Simulation summary

[r2SCAN+rVV10] CsBaCl₃ in Pnma, no. 62: energy relative to competing phases = 32 meV atom⁻¹
[r2SCAN+rVV10] SrPb2(PF6)F5 in P1: energy relative to competing phases = 48 meV atom⁻¹